Computed values

With rigid-ion Morse (force field), we obtain for orthorhombic Sn4Si3GeO16 (space group Pmm2, #25) (remark: doubtful: the cell and its end members may not have kept one structure) a mixing energy relative to SnGeO4 and SnSiO4 in the I41md structure of 2.815 meV atom⁻¹.
Calculations on a substitutional Sb impurity at the Zn site in tetragonal zinc gallium selenide (ZnGa2Se4) (space group I-4, #82) (under +3% of biaxial strain in the (001) plane, 1 in 5) with DFT-PBE yield a cell length a of 5.799 Å, a c of 10.92 Å, an avg. dopant–NN distance (4 neighbors) of 2.821 Å and a ΔV/V (per-atom volumes) of 1.549 %.
With DFT-PBE, we obtain for a (110)-oriented surface of cubic CdSm (space group Pm-3m, #221) (5.5 Å film) an E_surf of 0.64 J/m^2.
Calculations on a sheet of WMoO6 (space group Pmc21) (2 layers) with DFT (r2SCAN) (remark: doubtful) yield a valence band maximum below the vacuum level of 7.98 eV.
Calculations on orthorhombic PtAl5Th2 (space group Amm2, #38) with MACE-MPA-0 (machine-learned potential) yield a Debye temperature derived from elastic moduli of 257.2 K.
Calculations on a neutral vacant Al site (site 2 of 2) in trigonal Al2InScN4 (space group P3m1, #156) (32-atom cell) with DFT (r2SCAN) yield a net magnetic moment of the simulation cell (spin only) of 3 μ_B and a largest local magnetic moment (spin contribution) of 0.561 μ_B.
With DFT (r2SCAN), we obtain for a substitutional Ge impurity at the Si site in pyrite-type silicon diphosphide (space group Pa-3, #205) (1 in 8) (remark: doubtful: it includes the strain energy of another functional's geometry) a substitutional energy of 0.76 eV.
Calculations on an atomically thin sheet of 3R-MoSSe (1 layer) with DFT (LDA) (remark: doubtful) yield an electron affinity of 4.57 eV.
Calculations on cubic ordered Rb0.5Na0.5 (space group Pm-3m, #221) with PET-OMat-S (machine-learned potential) yield a mixing energy relative to Rb and Na in the Im-3m structure of 26.64 meV atom⁻¹.
Calculations on a neutral vacant N site in willemite-II silicon nitride (28-atom cell, N-rich) with PET-OMat-S (machine-learned potential) yield a ΔEf of 4.53 eV.
Calculations on cubic PbSi3Ge4 (space group P-43m, #215) with hybrid DFT (HSE06) yield a calculated electronic band gap of 0.36 eV.
Calculations on Ag substituting for Mg in MgSnSSe (space group R3m) (1 in 7) with PET-OMAD-S+D3(BJ) (machine-learned potential) yield a substitutional energy of 2.40 eV.
Calculations on Si substituting for Ge (site 1 of 3) in TiFe6Ge6 (space group P6/mmm) (5.56% Si) with DFT-PBE yield a cell length a of 4.994 Å, a c of 8.052 Å, an avg. dopant–NN distance (8 neighbors) of 2.576 Å and a ΔV/V (per-atom volumes) of -1.357 %.
Calculations on a (11-20)-oriented surface of hexagonal Al3Rh (space group P-6m2, #187) (4.4 Å film) with DFT-PBEsol yield a DOS near EF (about ±0.2 eV) of 0.562 states/eV per atom.
With DFT-PBE, we obtain for WMoGe2Si2 (space group Cm) a DOS near EF (about ±0.4 eV) of 0.195 states/eV per atom.
With r2SCAN+D3(BJ), we obtain for a substitutional Sn impurity at the In site (next to 1 In and 3 Se) in hexagonal ordered InTe0.5Se0.5 (space group P63mc, #186) (1 in 16) a substitutional energy of 1.30 eV.